First-principles data

Compound & Symmetry & System & Method & Remark & Result \\
\hline
clean (1̄11) face of ZrO₂ in the monoclinic phase & - & F atom (bonded to C; F-C 1.31 Å; one of 2 alike) of intact adsorbed hexafluorobutadiene, coverage 0.75 per nm² & r2SCAN on r2SCAN+rVV10 geometries & at best metastable, as a reacted form is lower & ground-state q_Bader(F) -0.65 e; final-state Bader charge of F, including the core-hole charge 0.07 e; screening electrons gained by the adsorbate with the core hole (Bader count, which overstates charge transfer) 0.18 \\
WSi2 & I4/mmm & F migration by the interstitial mechanism, at the highest saddle for diffusion within the (001) plane, F next to 2 Si and 1 W & r2SCAN meta-GGA & - & partial charge on fluorine from Bader analysis -1.04 e; volume of the F atom's Bader basin 7.9 Å^3 \\
H–Si(110) (one Si–H bond per top-layer atom) & - & F atom (in C5H3F6O2; bonded to C; one of 6 alike) of reacted hexafluoroacetylacetone (enol) (turned into C5H3F6O2 (with H from the slab, on Si)), coverage 0.80 per nm² & r2SCAN on r2SCAN+rVV10 geometries & other products may be lower & ground-state q_Bader(F) -0.66 e; final-state Bader charge of F, including the core-hole charge 0.07 e; screening electrons gained by the adsorbate with the core hole (Bader count, which overstates charge transfer) 0.07; range (max − min) of F 1s shifts over like atoms in the initial-state approximation 0.25 eV \\
clean (111) facet of bixbyite-structured In₂O₃ & - & F atom (bonded to Mo, and to In of the surface; one of 2 alike) of intact adsorbed MoF6, coverage 0.56 per nm² & r2SCAN on r2SCAN+rVV10 geometries & partly dissociated, with a bond stretched by over 18%; at best metastable, as a reacted form is lower; a bond of the surface opens & ground-state q_Bader(F) -0.73 e; final-state Bader charge of F, including the core-hole charge -0.03 e; screening electrons gained by the adsorbate with the core hole (Bader count, which overstates charge transfer) 0.21; range (max − min) of F 1s shifts over like atoms in the initial-state approximation 0.29 eV \\
clean h-La₂O₃(0001) surface & - & F atom (in F5Mo; bonded to Mo, and to 2 La of the surface; F-Mo 2.07 Å, F-surface La 2.70 to 2.71 Å) of reacted MoF6 (split into F5MoO (with O from the slab, on La) and F (on La)), coverage 0.83 per nm² & r2SCAN on r2SCAN+rVV10 geometries & other products may be lower & ground-state q_Bader(F) -0.77 e \\
fluorinated monoclinic HfO2(-111), with 18.3 F per nm² & - & surface F atom (bonded to Hf; 0.5 Å below the adsorbate-free surface's top heavy atom) beside intact adsorbed HNMe2, coverage 0.76 per nm² & r2SCAN on r2SCAN+rVV10 geometries & the surface is metastable, as it has a lower form; a bond of the surface opens & ground-state q_Bader(F) -0.68 e; final-state Bader charge of F, including the core-hole charge 0.04 e \\